Calculated properties

We ran r²SCAN+rVV10 on the reaction MoF6 → MoF5* + F* at a full inhibitor layer of butanal (bound by butanal → C4H7O* + ½ H2; 4.0 per nm²), less one molecule per cell, on bare W(110) (1.48 nm² cell) and found that its Bader charge on the reacting Mo atom in the transition state is 2.54 e and its Bader charge on the reacting F atom in the transition state is -0.71 e.